First-principles data

According to HISS, a sheet of InGaSeTe (space group P3m1) (3 layers) (remark: doubtful) has an electron affinity of 5.05 eV.
At the HSE06 level, an AlIn₂P₃(010) slab (space group Cm, no. 8) (12.2 Å thick film) shows an electron affinity of 3.95 eV.
At the TM level, a Ge₂Pt₃SiTi₃(100) slab (space group Imm2, no. 44) (4.2 Å thick film) shows an electron affinity of 4.13 eV.
According to LDA, an Al₃As₂P(100) slab (space group C2, no. 5) (17.8 Å thick film) has an electron affinity of 4.66 eV.
According to HISS, an antifluorite GeMg₂(110) slab (11.2 Å thick film) has an electron affinity of 3.47 eV.
According to r2SCAN-L, a thortveitite-type As₂Ca₂O₇(110) slab (16.6 Å thick film) (remark: doubtful: the cells may differ in a second way, such as a distortion that only some of them made, so their differences needn't come from the stated change) has an electron affinity of 2.50 eV.
According to HISS, the (001) surface of CuSnSbSe3 (space group P21/m) (8.7 Å film) has an electron affinity of 3.90 eV.
According to PBEsol, the (11-20) surface of CdAlSbS (space group R3m) (4.3 Å film) has an electron affinity of 3.37 eV.
At the r2SCAN+D3(BJ) level, an isolated sheet of HfSTe (space group P2₁/m, no. 11) (thickness of 2 layers) shows an electron affinity of 4.91 eV.
According to PBEsol, the (11-20) surface of InGa2B2Sb5 (space group R3m) (4.1 Å film) has an electron affinity of 4.01 eV.
At the PBEsol level, a EuGeLi₂S₄(100) slab (space group I4̄2m, no. 121) (9.7 Å thick film) shows an electron affinity of 4.26 eV.
At the HSE06+D3 level, a sheet of AgInP2Se6 (space group P-31c) (2 layers) shows an electron affinity of 4.29 eV.
According to HSE06, a CsI₅Rb₄(112̄0) slab (space group R3̄m, no. 166) (7.8 Å thick film) has an electron affinity of 1.59 eV.
According to r2SCAN+D4, an InNa₅O₄(010) slab (space group Pmmn, no. 59) (3.8 Å thick film) has an electron affinity of 2.37 eV.
At the HSE06 level, an AsBaCaCdP(110) slab (space group Cmc2₁, no. 36) (12.7 Å thick film) shows an electron affinity of 1.81 eV.
According to HSE06, a neutral C-on-N antisite in a sheet of CuC4N2H4Cl2 (26-atom cell) has an electron affinity of 4.47 eV.
According to PBEsol, a wurtzite CdTe(101̄0) slab (space group P6₃mc, no. 186) (7.9 Å thick film) has an electron affinity of 3.88 eV. Measurements on CdTe (zinc blende, F-43m) find an electron affinity of 4.28 eV (300 K).
At the revTPSS level, a BCLi(112̄0) slab (space group P6₃/mmc, no. 194) (6.9 Å thick film) shows an electron affinity of 3.29 eV.
At the r2SCAN+D3(BJ)-ATM level, an AgScSeSrTe₂(010) slab (space group Cmcm, no. 63) (14.1 Å thick film) shows an electron affinity of 2.12 eV.
According to LDA, a Ga₂In₃PSb₄(100) slab (space group Imm2, no. 44) (8.8 Å thick film) has an electron affinity of 4.13 eV.
At the r²SCAN level, a CoPTe(010) slab (space group Pca2₁, no. 29) (17.4 Å thick film) shows an electron affinity of 4.55 eV.
At the mTASK level, an isolated sheet of SSeW (space group Pnnm, no. 58) (thickness of 3 layers) shows an electron affinity of 3.38 eV.
According to HSE06+D3, a sheet of WMoS3Te (space group Pm) (2 layers) has an electron affinity of 4.43 eV.
According to SOGGA, an isolated sheet of CrGaSe₃ (space group Cmc2₁, no. 36) (1-layer-thick film) has an electron affinity of 4.82 eV.